DFT results

PET-OMat-S (machine-learned potential) predicts that CoGePt$_3$Si$_3$ (Pm) (under uniaxial strain of +0.75% in the [100] direction) has a strain energy E$_s$ of 0.367 meV atom⁻¹ and a uniaxial stress σ (positive in tension) of 1.067 GPa.

PET-OMAD-S (machine-learned potential) predicts that Bi$_3$Sb (R3m) (+1.5% biaxial strain parallel to (0001), zero out-of-plane strain) has a strain energy E$_s$ of 4.464 meV atom⁻¹ and an average in-plane stress (tensile positive) of 1.373 GPa.

PBE gives BiMnSn (Fmmm) (-2.25% biaxial strain parallel to (010), zero out-of-plane strain) (remark: doubtful) a strain energy E$_s$ of 10.67 meV atom⁻¹.

MACE-MPA-0 (machine-learned potential) gives NbO$_6$Sr$_2$Ti (P4/mmm) (+2.25% biaxial strain parallel to (001), zero out-of-plane strain) a strain energy E$_s$ of 15.93 meV atom⁻¹ and an average in-plane stress (tensile positive) of 8.219 GPa.

LAK predicts that a two-dimensional structure of Sb$_2$Se$_2$Te (in-plane ε$_{xx}$ = ε$_{yy}$ = +3%) has a strain energy E$_s$ of 14.04 meV atom⁻¹ and an average in-plane stress σ$_{2D}$ (+ tensile, − compressive) of 2.319 N/m.

PET-OMat-S (machine-learned potential) gives MoN (P63/mmc) (-3% biaxial strain in the (0001) plane) a strain energy E$_s$ of 40.53 meV atom⁻¹ and an average in-plane stress (tensile positive) of -22.43 GPa.

GFN1-xTB (tight binding) gives Co$_3$NiSi$_8$ (Pm$\bar{3}$m) (biaxial ε$_∥$ = -3%, (110) plane) a strain energy E$_s$ of 17.97 meV atom⁻¹ and an average in-plane stress (tensile positive) of -7.541 GPa.

PET-OMat-S (machine-learned potential) gives Al$_4$CoNi$_3$ (P4/mmm) (biaxial ε$_∥$ = +0.75%, (001) plane) a strain energy E$_s$ of 0.601 meV atom⁻¹ and an average in-plane stress (tensile positive) of 1.089 GPa.

r²SCAN gives AuAg3In (R3m) (+1.5% biaxial strain in the (0001) plane) (remark: doubtful) a strain energy E$_s$ of 2.778 meV atom⁻¹.

PET-OMAD-S (machine-learned potential) predicts that Ge$_3$Pt$_4$Si (Pm) (+3% biaxial strain parallel to (100), zero out-of-plane strain) has a strain energy E$_s$ of 27.54 meV atom⁻¹ and an average in-plane stress (tensile positive) of 8.553 GPa.

EAM (force field) predicts that MoW$_7$ (P$\bar{4}$m2) (under uniaxial strain of -2% in the [110] direction) has a strain energy E$_s$ of 6.717 meV atom⁻¹ and a uniaxial stress σ (positive in tension) of -6.436 GPa.

PBEsol predicts that GaIn$_2$PSb$_2$ (I$\bar{4}$m2) (+2% [001] uniaxial strain, lateral dimensions fixed) has a strain energy E$_s$ of 2.789 meV atom⁻¹ and a uniaxial stress σ (positive in tension) of 1.512 GPa.

MACE-MPA-0 (machine-learned potential) gives Co$_5$Fe$_8$Ni$_3$ (P2/m) (biaxial ε$_∥$ = +1.6%, (001) plane) (remark: doubtful: it relaxed to a cell whose proportions differ from the given one's by over 8%) a strain energy E$_s$ of 4.552 meV atom⁻¹ and an average in-plane stress (tensile positive) of 3.954 GPa.

PET-OMat-S+D3(BJ) (machine-learned potential) predicts that MoS$_2$Se$_2$W (Pm) (biaxial ε$_∥$ = -1.5%, (001) plane) has a strain energy E$_s$ of 6.235 meV atom⁻¹ and an average in-plane stress (tensile positive) of -3.637 GPa.

SevenNet-0 (machine-learned potential) gives FeNiSi2 (P21) (+3% uniaxial strain along [100], other dimensions held) a strain energy E$_s$ of 7.202 meV atom⁻¹ and a uniaxial stress σ (positive in tension) of 6.509 GPa.

PBE predicts that GaInPSb (Pmm2) (biaxial ε$_∥$ = -1.2%, (100) plane) has a strain energy E$_s$ of 2.939 meV atom⁻¹ and an average in-plane stress (tensile positive) of -1.374 GPa.